MgCd2GeTe2Se2 in R3m by r2SCAN+rVV10 with the gap of HSE06, with independent particles -> largest principal refractive index at 1550 nm 3.41
rhombohedral ScZnAgTe3 in R3m, rhombohedral by r2SCAN with the gap of HSE06, with independent particles -> largest principal refractive index at 1550 nm 3.02
OsB4 in P42/nmc by r2SCAN with the gap of HSE06, with independent particles -> largest principal refractive index at 1550 nm 3.48
monoclinic AgLiSb2Se4 in P21/m, monoclinic by r2SCAN with the gap of HSE06, with independent particles -> largest principal refractive index at 1550 nm 3.45